Calculated properties

rev-vdW-DF2 run on surface-hydroxylated α-Al₂O₃(0001) with bridge-bonded OH at an areal density of 15.3 nm⁻², band of the Mo-O stretch of O bonded to Al and Mo (one mode per cell) at the reacting site after the step O-H* + MoF6 → O-MoF5* + HF, A_cell = 1.4 nm² (remark: such values missed their lab check in r2SCAN+rVV10; the product may have lower forms) finished: harmonic wavenumber = 837 1/cm